First-principles data

- ordered SnS1.5Se0.5 (space group P2_1/m), nanosheet, 2-layer stack: r2SCAN ionization potential 6.51 eV